DFT results

formula; case; theory; remark; result
elementary step CH3C(NH)NH2* → CH3C(N)NH2* + H* at the Al/Co-terminated (110) surface of CoAl; -; harmonic transition-state theory on RPBE//rev-vdW-DF2; -; "base-10 logarithm of the forward reaction rate constant in s⁻¹ at 200 °C 8.9; base-10 logarithm of the forward reaction rate constant in s⁻¹ at 300 °C 9.7; base-10 logarithm of the forward reaction rate constant in s⁻¹ at 400 °C 10.2; log10 kb (s⁻¹ per site, unit coverages) at 300 °C 0.9; log10 of the reaction probability per incident gas molecule at 300 °C -5.4"
reaction Ru(cod)* → Ru* + cod* on Ru(0001); cod: 1,5-cyclooctadiene; harmonic transition-state theory on RPBE//rev-vdW-DF2; DFT didn't follow the whole path; "base-10 logarithm of the forward reaction rate constant in s⁻¹ at 200 °C -3.3; base-10 logarithm of the forward reaction rate constant in s⁻¹ at 300 °C -0.5; base-10 logarithm of the forward reaction rate constant in s⁻¹ at 400 °C 1.5; log10 kb (s⁻¹ per site, unit coverages) at 300 °C 5.2"
the reaction CH2CHCHCHO* + O* → CH2CHCHCO* + OH* on Rh(111); -; harmonic transition-state theory on r2SCAN+rVV10//rev-vdW-DF2; "the same calculation in rev-vdW-DF2 missed its lab check on barriers; the slab's lower magnetic state isn't used"; "log10 k_fwd (s⁻¹ per site, unit coverages) at 200 °C -0.2; log10 k_fwd (s⁻¹ per site, unit coverages) at 300 °C 2.2; log10 k_fwd (s⁻¹ per site, unit coverages) at 400 °C 3.8; log10 kb (s⁻¹ per site, unit coverages) at 300 °C 1.1"
BO* dissociation to B* and O* on the Mo(110) surface; -; harmonic transition-state theory on RPBE//rev-vdW-DF2; -; "base-10 logarithm of the forward reaction rate constant in s⁻¹ at 200 °C 1.3; base-10 logarithm of the forward reaction rate constant in s⁻¹ at 300 °C 3.3; base-10 logarithm of the forward reaction rate constant in s⁻¹ at 400 °C 4.7; log10 kb (s⁻¹ per site, unit coverages) at 300 °C 1.7"